Calculated properties

HISS gives CoPd3Ni3 in Imm2 a net magnetic moment μ of 0.85 μB/atom.

DFT-HSE06 gives Fe5Sn in P-3m1 a net magnetic moment μ of 2.35 μB/atom.